r²SCAN run on RuBa₂N₂ in I4/mmm, tetragonal (remark: doubtful: the gap is so narrow that the bands may be crossed or inverted) finished: calculated smallest direct gap = 0.098 eV
GGA-PBEsol run on SnBa₃Te₃S in Cm, monoclinic finished: calculated smallest direct gap = 1.366 eV
GGA-PBEsol run on BiCaBaBr in R3̄m, rhombohedral, -4.5% [11̄00] uniaxial strain, lateral dimensions fixed finished: calculated smallest direct gap = 1.863 eV
HSE run on Ga₅In₂As₇ in R3m, rhombohedral finished: calculated smallest direct gap = 0.678 eV
HSE06+D3 run on C₆HF₂N₃O₆ in C2, monoclinic finished: calculated smallest direct gap = 4.457 eV, hole mass (harmonic mean over directions) = 3.722 m_e
rev-vdW-DF2 run on AlScLu₂O₆ in C2/m, monoclinic, +3% [010] uniaxial strain finished: calculated smallest direct gap = 3.828 eV
B3LYP run on ordered CdTe₀.₇₅Se₀.₂₅ in P4̄3m, cubic, +0.8% isotropic strain within the (001) plane finished: calculated smallest direct gap = 1.611 eV
HSE run on Cd₃SbCl₃ in Pm, monoclinic finished: calculated smallest direct gap = 1.243 eV, shear modulus (Hill average) = 6.40 GPa, Young's modulus (Hill average) = 16.87 GPa, Poisson's ratio (Hill average) = 0.318, longitudinal speed of sound in a polycrystal = 2.534 km/s, transverse speed of sound in a polycrystal = 1.309 km/s